Calculated properties

formula  case  theory  remark  result
wurtzite Al0.67Sc0.33N with P on 4.17% of the anion sites  stress-free, one quasi-random Al32Sc16P2N46 cell  r2SCAN+rVV10  -  Bader charge of Al (average) 2.49 e; Bader charge of Sc (average) 1.88 e; Bader charge of N (average) -2.29 e; Bader charge of P (average) -2.09 e
amorphous Si3N4 with 4.3 NH2 and 4.3 NH per nm²  I atom (in HfI3; bonded to Hf; one of 3 alike) of reacted HfI4 (split into HfI3 (on N) and I (on Si)), coverage 0.86 per nm²  r2SCAN ΔSCF on r2SCAN+rVV10 geometries  its lab check passed, but had no case like this; one small patch, and a learned potential made the glass; the surface is metastable, as it has a lower form; other products may be lower  I 3d5/2 XPS peak position on a binding-energy scale zeroed at the adsorbate-free surface's vacuum level and calibrated with one measured line 622.43 eV